{"formula": "a-Al₂O₃ with a surface OH coverage of 7.2 per nm²", "case": "reaction [C6H6N]* + GaMe3 → Me* + [C6H6N]GaMe2 (GaMe3 = trimethylgallium) at a full inhibitor layer of aniline (bound by aniline + OH* → C6H6N* + H2O; 4.5 per nm²), less one molecule per cell,, 1.11 nm² supercell, gas pressure 10 Pa", "xc": "transition-state theory on ωB97M-V//r2SCAN+rVV10", "remark": "not checked against measurements; an unconfirmed saddle; one patch of a glass that a learned potential made; the slab has a lower form; with estimated vibrations", "log10(k/s⁻¹) from the adsorbed state at 250 °C": -3.3}
{"formula": "pristine (100) surface of TiN", "case": "reaction [CH3O]* + Ru(EtCp)2 → EtCp* + [CH3O]Ru(EtCp) (Ru(EtCp)2 = bis(ethylcyclopentadienyl)ruthenium) at a full inhibitor layer of trimethoxy(propyl)silane (bound by Si(nPr)(OMe)3 → SiC5H13O2* + CH3O*; 1.7 per nm²), less one molecule per cell,, 1.78 nm² supercell, gas pressure 10 Pa", "xc": "transition-state theory on rev-vdW-DF2//r2SCAN+rVV10", "remark": "not checked against measurements; an unconfirmed saddle; its electronic state is in doubt; with estimated vibrations", "log10(k/s⁻¹) from the adsorbed state at 250 °C": -8.5}
{"formula": "a-SiO₂ with a surface OH coverage of 4.1 per nm²", "case": "reaction O-H* + HfCp(NMe2)3 → O-Hf(NMe2)3* + CpH (HfCp(NMe2)3 = (cyclopentadienyl)tris(dimethylamido)hafnium), 1.45 nm² supercell, gas pressure 10 Pa", "xc": "transition-state theory on optB88-vdW//r2SCAN+rVV10", "remark": "r2SCAN+rVV10 missed its lab check on sticking probabilities; a lower path may exist; one patch of a glass that a learned potential made; the slab has a lower form; with estimated vibrations", "log10(k/s⁻¹) from the adsorbed state at 250 °C": -2.9}
{"formula": "bare Cu(111)", "case": "reaction Hacac → C5H7O2* + H* (by C-H scission; Hacac = acetylacetone (enol)), 0.88 nm² cell, gas at 10 Pa", "xc": "transition-state theory on rev-vdW-DF2//r2SCAN+rVV10", "remark": "this method missed its lab check on sticking probabilities", "log10(k/s⁻¹) from the adsorbed state at 250 °C": 2.4}